compound & space group & system & theory & result \\
\hline
cubic Cd$_{3}$Al$_{2}$Ge$_{3}$O$_{12}$ & Ia$\bar{3}$d & gap: HSE06, wavelength: 589, thickness: 500 & r2SCAN with independent particles and HSE06's gap & spread of the onset of absorption between polarisations 0.00 eV; absorption coefficient at 589 nm 0.00 per μm; limiting solar efficiency of a film 500 nm thick 0.0 %; electronic permittivity by independent particles 3.47; Abbe number 44.0 \\
monoclinic K$_{14}$In$_{4}$O$_{13}$ & P2$_{1}$/c & - & HSE06, with r2SCAN's spin-orbit correction & calculated band gap in the photodiode 3.35 eV \\
orthorhombic Ti$_{3}$Sn$_{7}$O$_{20}$ & Cmmm & - & r2SCAN+rVV10 & volume 11.5 Å³ per atom \\
hexagonal BaCeN$_{2}$ & P6$_{3}$/mmc & - & DD-r2SCANH with spin-orbit coupling & calculated band gap 1.54 eV \\
FeAs4 & P21/c & - & DFT-r2SCAN & lattice thermal conductivity in its best direction at 300 K by the Boltzmann equation in r2SCAN 12.44 W/(m K) \\
LiBa2RuO6 & Fm-3m & - & DFT-r2SCAN & shear modulus 47 GPa; Young's modulus 122 GPa \\
perovskite CaNbO$_{3}$ & - & (100) facet & DFT-PBEsol & work function 2.93 eV \\
orthorhombic SrCu$_{2}$GeSe$_{4}$ & Ama2 & - & r2SCAN+rVV10 & energy of formation -0.81 eV per atom \\
orthorhombic Hg$_{2}$ZnS$_{3}$ & Cmc2$_{1}$ & temperature: 300, bands: hse06, carriers: electrons, doping: 18 & strained cells' stresses (r2SCAN) & longitudinal modulus, as AMSET was given it 92 GPa \\
cubic Ca$_{4}$SiP$_{4}$ & P$\bar{4}$3n & - & r2SCAN+rVV10 & density 2.51 g/cm³; energy above competing phases -40 meV/atom; cohesive energy 4.33 eV/atom \\
orthorhombic Au$_{8}$GeS$_{6}$ & Pna2$_{1}$ & (100) facet & DFT-r2SCAN & surface energy 0.24 J/m² \\
triclinic Li$_{4}$Ta$_{3}$TeO$_{12}$ & P1 & - & DFT-r2SCAN & calculated band gap 0.00 eV \\